First-principles data

## an isolated pair of neutral Na and Ti atoms, lowest electronic state found, spin-unrestricted
scalar-relativistic r2SCAN results
expectation value of the S² operator with the atoms 1.5 Å apart: 3.82
expectation value of the S² operator with the atoms 1.6 Å apart: 3.82
expectation value of the S² operator with the atoms 1.8 Å apart: 3.83
expectation value of the S² operator with the atoms 2 Å apart: 3.83
expectation value of the S² operator with the atoms 2.2 Å apart: 3.84
expectation value of the S² operator with the atoms 2.4 Å apart: 3.88

## B–Cr pair (neutral atoms, isolated), lowest-energy state found, separate α and β spatial orbitals
scalar-relativistic r2SCAN results
expectation value of the S² operator with the atoms 1.4 Å apart: 3.86
expectation value of the S² operator with the atoms 1.5 Å apart: 3.97
expectation value of the S² operator with the atoms 1.6 Å apart: 8.93

## Mn–Tl pair (neutral atoms, isolated), lowest-energy state found, separate α and β spatial orbitals
scalar-relativistic r2SCAN results
expectation value of the S² operator with the atoms 0.7 Å apart: 0.00
expectation value of the S² operator with the atoms 0.8 Å apart: 0.00
expectation value of the S² operator with the atoms 0.9 Å apart: 0.00
expectation value of the S² operator with the atoms 1 Å apart: 0.85
expectation value of the S² operator with the atoms 1.1 Å apart: 6.01
expectation value of the S² operator with the atoms 1.2 Å apart: 12.01

## O–Ne pair (neutral atoms, isolated), lowest-energy state found, separate α and β spatial orbitals
scalar-relativistic r2SCAN results
expectation value of the S² operator with the atoms 0.7 Å apart: 0.00
expectation value of the S² operator with the atoms 0.8 Å apart: 0.00
expectation value of the S² operator with the atoms 0.9 Å apart: 0.00
expectation value of the S² operator with the atoms 1 Å apart: 0.00
expectation value of the S² operator with the atoms 1.1 Å apart: 0.00
expectation value of the S² operator with the atoms 1.2 Å apart: 0.00

## N–Nb pair (neutral atoms, isolated), lowest-energy state found, separate α and β spatial orbitals
scalar-relativistic r2SCAN results
expectation value of the S² operator with the atoms 0.45 Å apart: 2.00
expectation value of the S² operator with the atoms 0.5 Å apart: 2.00
expectation value of the S² operator with the atoms 0.6 Å apart: 2.00
expectation value of the S² operator with the atoms 0.7 Å apart: 2.00
expectation value of the S² operator with the atoms 0.8 Å apart: 1.01
expectation value of the S² operator with the atoms 0.9 Å apart: 1.00

## Be–Ag pair (neutral atoms, isolated), lowest-energy state found, separate α and β spatial orbitals
scalar-relativistic r2SCAN results
expectation value of the S² operator with the atoms 0.125 Å apart: 3.75
expectation value of the S² operator with the atoms 0.15 Å apart: 3.75
expectation value of the S² operator with the atoms 0.2 Å apart: 3.75
expectation value of the S² operator with the atoms 0.25 Å apart: 0.76
expectation value of the S² operator with the atoms 0.3 Å apart: 0.77
expectation value of the S² operator with the atoms 0.35 Å apart: 0.76

## Sb–Ta pair (neutral atoms, isolated), lowest-energy state found, separate α and β spatial orbitals
scalar-relativistic r2SCAN results
expectation value of the S² operator with the atoms 0.4 Å apart: 6.01
expectation value of the S² operator with the atoms 0.45 Å apart: 2.00
expectation value of the S² operator with the atoms 0.5 Å apart: 0.79
expectation value of the S² operator with the atoms 0.6 Å apart: 0.00
expectation value of the S² operator with the atoms 0.7 Å apart: 0.00
expectation value of the S² operator with the atoms 0.8 Å apart: 0.00

## He–Os pair (neutral atoms, isolated), lowest-energy state found, separate α and β spatial orbitals
scalar-relativistic r2SCAN results
expectation value of the S² operator with the atoms 1.4 Å apart: 2.17
expectation value of the S² operator with the atoms 1.5 Å apart: 2.28
expectation value of the S² operator with the atoms 1.6 Å apart: 2.41
expectation value of the S² operator with the atoms 1.8 Å apart: 6.01
expectation value of the S² operator with the atoms 2 Å apart: 6.01
expectation value of the S² operator with the atoms 2.2 Å apart: 6.01

## F–Zr pair (neutral atoms, isolated), lowest-energy state found, separate α and β spatial orbitals
scalar-relativistic r2SCAN results
expectation value of the S² operator with the atoms 0.45 Å apart: 0.76
expectation value of the S² operator with the atoms 0.5 Å apart: 0.76
expectation value of the S² operator with the atoms 0.6 Å apart: 0.77
expectation value of the S² operator with the atoms 0.7 Å apart: 3.75
expectation value of the S² operator with the atoms 0.8 Å apart: 3.75
expectation value of the S² operator with the atoms 0.9 Å apart: 3.75

## Cl–Ir pair (neutral atoms, isolated), lowest-energy state found, separate α and β spatial orbitals
scalar-relativistic r2SCAN results
expectation value of the S² operator with the atoms 1.3 Å apart: 2.01
expectation value of the S² operator with the atoms 1.4 Å apart: 2.02
expectation value of the S² operator with the atoms 1.5 Å apart: 2.02
expectation value of the S² operator with the atoms 1.6 Å apart: 2.02
expectation value of the S² operator with the atoms 1.8 Å apart: 2.03
expectation value of the S² operator with the atoms 2 Å apart: 2.01

## Zr–Xe pair (neutral atoms, isolated), lowest-energy state found, separate α and β spatial orbitals
scalar-relativistic r2SCAN results
expectation value of the S² operator with the atoms 0.8 Å apart: 0.00
expectation value of the S² operator with the atoms 0.9 Å apart: 0.00
expectation value of the S² operator with the atoms 1 Å apart: 2.01
expectation value of the S² operator with the atoms 1.1 Å apart: 2.01
expectation value of the S² operator with the atoms 1.2 Å apart: 0.00
expectation value of the S² operator with the atoms 1.3 Å apart: 2.01

## Fe–Cs pair (neutral atoms, isolated), lowest-energy state found, separate α and β spatial orbitals
scalar-relativistic r2SCAN results
expectation value of the S² operator with the atoms 0.7 Å apart: 0.76
expectation value of the S² operator with the atoms 0.8 Å apart: 0.75
expectation value of the S² operator with the atoms 0.9 Å apart: 0.75
expectation value of the S² operator with the atoms 1 Å apart: 0.75
expectation value of the S² operator with the atoms 1.1 Å apart: 0.75
expectation value of the S² operator with the atoms 1.2 Å apart: 0.75

## F–Cl pair (neutral atoms, isolated), lowest-energy state found, separate α and β spatial orbitals
scalar-relativistic r2SCAN results
expectation value of the S² operator with the atoms 0.8 Å apart: 0.00
expectation value of the S² operator with the atoms 0.9 Å apart: 0.00
expectation value of the S² operator with the atoms 1 Å apart: 0.00
expectation value of the S² operator with the atoms 1.1 Å apart: 0.00
expectation value of the S² operator with the atoms 1.2 Å apart: 0.00
expectation value of the S² operator with the atoms 1.3 Å apart: 0.00

## Kr–Ag pair (neutral atoms, isolated), lowest-energy state found, separate α and β spatial orbitals
scalar-relativistic r2SCAN results
expectation value of the S² operator with the atoms 0.7 Å apart: 0.75
expectation value of the S² operator with the atoms 0.8 Å apart: 0.76
expectation value of the S² operator with the atoms 0.9 Å apart: 0.75
expectation value of the S² operator with the atoms 1 Å apart: 0.75
expectation value of the S² operator with the atoms 1.1 Å apart: 0.75
expectation value of the S² operator with the atoms 1.2 Å apart: 0.75

## Ca–Ge pair (neutral atoms, isolated), lowest-energy state found, separate α and β spatial orbitals
scalar-relativistic r2SCAN results
expectation value of the S² operator with the atoms 1.8 Å apart: 0.00
expectation value of the S² operator with the atoms 2 Å apart: 2.01
expectation value of the S² operator with the atoms 2.2 Å apart: 2.52
expectation value of the S² operator with the atoms 2.4 Å apart: 2.50

## Fe–Au pair (neutral atoms, isolated), lowest-energy state found, separate α and β spatial orbitals
scalar-relativistic r2SCAN results
expectation value of the S² operator with the atoms 0.8 Å apart: 3.76
expectation value of the S² operator with the atoms 0.9 Å apart: 3.76
expectation value of the S² operator with the atoms 1 Å apart: 3.76
expectation value of the S² operator with the atoms 1.1 Å apart: 3.76
expectation value of the S² operator with the atoms 1.2 Å apart: 3.75
expectation value of the S² operator with the atoms 1.3 Å apart: 3.76